Crystal	Space group	Case	Theory	Remark	Result
Ni2Al3	P-3m1	Li migration by the vacancy mechanism, on Ni's site, paired with a vacancy of Ni, rich limits set by the pure elements or spontaneous vacancies, ignoring other compounds	optB86b-vdW on r2SCAN geometries	the same calculation in r2SCAN missed its lab check; the whole cell distorts, so it may depend on the cell's size; diffusion in real samples may be far faster	Ea for diffusion, equilibrium cv, Ni-rich 4.29 eV; Ea for diffusion, equilibrium cv, Al-rich 2.75 eV
cubic RhAl (rhodium aluminide)	No. 221	vacancy-mediated migration of Sc, at an Al lattice site with a paired Al vacancy, rich limits bounded by the pure elements or by spontaneously forming vacancies, no competing compounds included	RPBE on r2SCAN geometries	the same calculation in r2SCAN missed its lab check; diffusion in real samples may be far faster	Ea for diffusion, equilibrium cv, Rh-rich 2.00 eV; Ea for diffusion, equilibrium cv, Al-rich 3.59 eV
MoP	P-6m2	Ni migration by the vacancy mechanism, on P's site, paired with a vacancy of P, rich limits set by the pure elements or spontaneous vacancies, ignoring other compounds	optB86b-vdW on r2SCAN geometries	the same calculation in r2SCAN missed its lab check; an upper bound; diffusion in real samples may be far faster	Ea for diffusion, equilibrium cv, Mo-rich 3.60 eV; Ea for diffusion, equilibrium cv, P-rich 4.97 eV
ZrB2	P6/mmm	K migration by the vacancy mechanism, on Zr's site, paired with a vacancy of Zr, rich limits set by the pure elements or spontaneous vacancies, ignoring other compounds	optB86b-vdW on r2SCAN geometries	the same calculation in r2SCAN missed its lab check; may not be converged with the cell's size; diffusion in real samples may be far faster	Ea for diffusion, equilibrium cv, Zr-rich 10.66 eV; Ea for diffusion, equilibrium cv, B-rich 7.50 eV
trigonal W2C (ditungsten carbide)	No. 162	vacancy-mediated migration of Re, at a W lattice site with a paired W vacancy, rich limits bounded by the pure elements or by spontaneously forming vacancies, no competing compounds included	optB86b-vdW on r2SCAN geometries	the same calculation in r2SCAN missed its lab check; diffusion in real samples may be far faster	Ea for diffusion, equilibrium cv, W-rich 4.16 eV; Ea for diffusion, equilibrium cv, C-rich 4.08 eV
Ti5Si3	P63/mcm	Fe migration by the vacancy mechanism, on Ti's site, paired with a vacancy of Ti, rich limits set by the pure elements or spontaneous vacancies, ignoring other compounds	RPBE on r2SCAN geometries	the same calculation in r2SCAN missed its lab check; a lower path may be missing; diffusion in real samples may be far faster	Ea for diffusion, equilibrium cv, Ti-rich 5.18 eV; Ea for diffusion, equilibrium cv, Si-rich 3.97 eV
ZrC	Fm-3m	Zn migration by the vacancy mechanism, on Zr's site, paired with a vacancy of Zr, rich limits set by the pure elements or spontaneous vacancies, ignoring other compounds	PBEsol on r2SCAN geometries	the same calculation in r2SCAN missed its lab check; a lower path may be missing; diffusion in real samples may be far faster	Ea for diffusion, equilibrium cv, Zr-rich 8.69 eV; Ea for diffusion, equilibrium cv, C-rich 7.72 eV
hexagonal Re (rhenium)	No. 194	vacancy-mediated migration of Be, substitutional on the Re site, paired with V_Re	RPBE on r2SCAN geometries	the same calculation in r2SCAN missed its lab check on differences between solutes	Ea for diffusion, equilibrium cv 4.42 eV; Ea for diffusion at constant cv 1.29 eV
cubic TiC (titanium carbide)	No. 225	vacancy-mediated migration of Be, at a Ti lattice site with a paired Ti vacancy, rich limits bounded by the pure elements or by spontaneously forming vacancies, no competing compounds included	RPBE on r2SCAN geometries	the same calculation in r2SCAN missed its lab check; a lower path may be missing; may be too low, as another hop didn't converge; diffusion in real samples may be far faster	Ea for diffusion, equilibrium cv, Ti-rich 7.44 eV; Ea for diffusion, equilibrium cv, C-rich 6.94 eV
cubic RuSi (ruthenium monosilicide)	No. 221	vacancy-mediated migration of Al, at a Ru lattice site with a paired Ru vacancy, rich limits bounded by the pure elements or by spontaneously forming vacancies, no competing compounds included	RPBE on r2SCAN geometries	the same calculation in r2SCAN missed its lab check; may not be converged with the cell's size; an upper bound; diffusion in real samples may be far faster	Ea for diffusion, equilibrium cv, Ru-rich 4.38 eV; Ea for diffusion, equilibrium cv, Si-rich 3.91 eV
hexagonal TaSi2 (tantalum disilicide)	No. 180	vacancy-mediated migration of Re, at a Ta lattice site with a paired Ta vacancy, rich limits bounded by the pure elements or by spontaneously forming vacancies, no competing compounds included	optB86b-vdW on r2SCAN geometries	the same calculation in r2SCAN missed its lab check; an upper bound; diffusion in real samples may be far faster	Ea for diffusion, equilibrium cv, Ta-rich 8.39 eV; Ea for diffusion, equilibrium cv, Si-rich 7.03 eV
TiSi	Pnma	Si migration by the vacancy mechanism, self-diffusion, axes b < c < a, rich limits set by the pure elements or spontaneous vacancies, ignoring other compounds	DFT (r2SCAN)	this method missed its lab check; diffusion in real samples may be far faster	Ea for diffusion, equilibrium cv, Ti-rich 4.12 eV; Ea for diffusion, equilibrium cv, Si-rich 5.73 eV
cubic W (tungsten)	No. 229	vacancy-mediated migration of Y, substitutional on the W site, paired with V_W	DFT (r2SCAN)	this method missed its lab check on differences between solutes	Ea for diffusion, equilibrium cv 5.07 eV; Ea for diffusion at constant cv 1.46 eV
hexagonal WC (tungsten carbide)	No. 187	vacancy-mediated migration of Bi, at a C lattice site with a paired C vacancy, rich limits bounded by the pure elements or by spontaneously forming vacancies, no competing compounds included	optB86b-vdW on r2SCAN geometries	the same calculation in r2SCAN missed its lab check; diffusion in real samples may be far faster	Ea for diffusion, equilibrium cv, W-rich 5.87 eV; Ea for diffusion, equilibrium cv, C-rich 6.37 eV
tetragonal TiAlN2 (titanium aluminum nitride)	No. 141	vacancy-mediated migration of Be, ordered compound, not a random alloy, X_N–V_N pair (X = migrating atom)	DFT (r2SCAN)	this method missed its lab check; diffusion in real samples may be far faster	activation energy of diffusion with equilibrium vacancies, referenced to N2 5.94 eV
hexagonal Zr (zirconium)	No. 194	vacancy-mediated migration of Y, substitutional on the Zr site, paired with V_Zr	DFT (r2SCAN)	this method missed its lab check on differences between solutes	Ea for diffusion, equilibrium cv 2.89 eV; Ea for diffusion at constant cv 0.60 eV
hexagonal Ti3SiC2 (titanium silicon carbide)	No. 194	vacancy-mediated migration of Bi, substitutional on the Si site, paired with V_Si	optB86b-vdW on r2SCAN geometries	the same calculation in r2SCAN missed its lab check; diffusion in real samples may be far faster	Q with thermal equilibrium vacancies (relative to bulk Si) 2.97 eV
cubic OsAl intermetallic	No. 221	vacancy-mediated migration of Ru, at an Os lattice site with a paired Os vacancy, rich limits bounded by the pure elements or by spontaneously forming vacancies, no competing compounds included	optB86b-vdW on r2SCAN geometries	the same calculation in r2SCAN missed its lab check; an upper bound; diffusion in real samples may be far faster	Ea for diffusion, equilibrium cv, Os-rich 4.12 eV; Ea for diffusion, equilibrium cv, Al-rich 3.38 eV
tetragonal Ru2Al3 intermetallic	No. 139	vacancy-mediated migration of Mg, at a Ru lattice site with a paired Ru vacancy, rich limits bounded by the pure elements or by spontaneously forming vacancies, no competing compounds included	PBEsol on r2SCAN geometries	the same calculation in r2SCAN missed its lab check; an upper bound; diffusion in real samples may be far faster	Ea for diffusion, equilibrium cv, Ru-rich 5.24 eV; Ea for diffusion, equilibrium cv, Al-rich 3.56 eV
CuAl2	I4/mcm	Sc migration by the vacancy mechanism, on Al's site, paired with a vacancy of Al, rich limits set by the pure elements or spontaneous vacancies, ignoring other compounds	PBEsol on r2SCAN geometries	the same calculation in r2SCAN missed its lab check; an upper bound; diffusion in real samples may be far faster	Ea for diffusion, equilibrium cv, Cu-rich 1.75 eV; Ea for diffusion, equilibrium cv, Al-rich 2.01 eV
hexagonal MoC (molybdenum monocarbide)	No. 187	vacancy-mediated migration of Au, at a Mo lattice site with a paired Mo vacancy, rich limits bounded by the pure elements or by spontaneously forming vacancies, no competing compounds included	RPBE on r2SCAN geometries	the same calculation in r2SCAN missed its lab check; diffusion in real samples may be far faster	Ea for diffusion, equilibrium cv, Mo-rich 8.06 eV; Ea for diffusion, equilibrium cv, C-rich 7.69 eV
cubic Al3Sc (scandium trialuminide)	No. 221	vacancy-mediated migration of Sb, at an Al lattice site with a paired Al vacancy, rich limits bounded by the pure elements or by spontaneously forming vacancies, no competing compounds included	optB86b-vdW on r2SCAN geometries	the same calculation in r2SCAN missed its lab check; diffusion in real samples may be far faster	Ea for diffusion, equilibrium cv, Al-rich 2.07 eV; Ea for diffusion, equilibrium cv, Sc-rich 1.43 eV
hexagonal Os (osmium)	No. 194	vacancy-mediated migration of Ag, substitutional on the Os site, paired with V_Os	PBEsol on r2SCAN geometries	the same calculation in r2SCAN missed its lab check on differences between solutes	Ea for diffusion, equilibrium cv 6.16 eV; Ea for diffusion at constant cv 2.68 eV
hexagonal NbN (niobium nitride)	No. 187	vacancy-mediated migration of Hf, at a Nb lattice site with a paired Nb vacancy, rich limits bounded by the pure elements or by spontaneously forming vacancies, no competing compounds included	RPBE on r2SCAN geometries	the same calculation in r2SCAN missed its lab check; diffusion in real samples may be far faster	Ea for diffusion, equilibrium cv, Nb-rich 5.69 eV; Ea for diffusion, equilibrium cv, N-rich 3.78 eV
trigonal V2N (divanadium nitride)	No. 162	vacancy-mediated migration of Ti, at a V lattice site with a paired V vacancy, rich limits bounded by the pure elements or by spontaneously forming vacancies, no competing compounds included	RPBE on r2SCAN geometries	the same calculation in r2SCAN missed its lab check; a lower path may be missing; diffusion in real samples may be far faster	Ea for diffusion, equilibrium cv, V-rich 4.93 eV; Ea for diffusion, equilibrium cv, N-rich 3.66 eV
cubic RuAl (ruthenium aluminide)	No. 221	vacancy-mediated migration of Zr, at an Al lattice site with a paired Al vacancy, rich limits bounded by the pure elements or by spontaneously forming vacancies, no competing compounds included	optB86b-vdW on r2SCAN geometries	the same calculation in r2SCAN missed its lab check; a structure wasn't relaxed in its final electronic state; an upper bound; the vacancy wasn't relaxed in its final electronic state; diffusion in real samples may be far faster	Ea for diffusion, equilibrium cv, Ru-rich 5.40 eV; Ea for diffusion, equilibrium cv, Al-rich 6.66 eV
cubic AuAl2 (purple plague)	No. 225	vacancy-mediated migration of Mn, at an Al lattice site with a paired Al vacancy, rich limits bounded by the pure elements or by spontaneously forming vacancies, no competing compounds included	RPBE on r2SCAN geometries	the same calculation in r2SCAN missed its lab check; diffusion in real samples may be far faster	Ea for diffusion, equilibrium cv, Au-rich 1.70 eV; Ea for diffusion, equilibrium cv, Al-rich 2.32 eV
cubic PtAl2 (platinum dialuminide)	No. 225	vacancy-mediated migration of K, at an Al lattice site with a paired Al vacancy, rich limits bounded by the pure elements or by spontaneously forming vacancies, no competing compounds included	DFT (r2SCAN)	this method missed its lab check; diffusion in real samples may be far faster	Ea for diffusion, equilibrium cv, Pt-rich 1.15 eV; Ea for diffusion, equilibrium cv, Al-rich 2.60 eV
tetragonal IrO2 (iridium oxide)	No. 136	vacancy-mediated migration of Cr, at an Ir lattice site with a paired Ir vacancy, rich limits bounded by the pure elements or by spontaneously forming vacancies, no competing compounds included	DFT (r2SCAN)	this method missed its lab check; diffusion in real samples may be far faster	Ea for diffusion, equilibrium cv, Ir-rich 8.65 eV; Ea for diffusion, equilibrium cv, O-rich 5.79 eV
hexagonal NbSi2 (niobium disilicide)	No. 180	vacancy-mediated migration of Pd, at a Si lattice site with a paired Si vacancy, rich limits bounded by the pure elements or by spontaneously forming vacancies, no competing compounds included	optB86b-vdW on r2SCAN geometries	the same calculation in r2SCAN missed its lab check; diffusion in real samples may be far faster	Ea for diffusion, equilibrium cv, Nb-rich 2.21 eV; Ea for diffusion, equilibrium cv, Si-rich 3.01 eV
cubic NiSi2 (nickel disilicide)	No. 225	vacancy-mediated migration of Rh, at a Si lattice site with a paired Si vacancy, rich limits bounded by the pure elements or by spontaneously forming vacancies, no competing compounds included	PBEsol on r2SCAN geometries	the same calculation in r2SCAN missed its lab check; a lower, disordered structure isn't counted; may not be converged with the cell's size; an upper bound; diffusion in real samples may be far faster	Ea for diffusion, equilibrium cv, Ni-rich 1.93 eV; Ea for diffusion, equilibrium cv, Si-rich 2.61 eV
HfC	Fm-3m	Ca migration by the vacancy mechanism, on Hf's site, paired with a vacancy of Hf, rich limits set by the pure elements or spontaneous vacancies, ignoring other compounds	PBEsol on r2SCAN geometries	the same calculation in r2SCAN missed its lab check; an upper bound; a lower path may be missing; diffusion in real samples may be far faster	Ea for diffusion, equilibrium cv, Hf-rich 11.78 eV; Ea for diffusion, equilibrium cv, C-rich 10.56 eV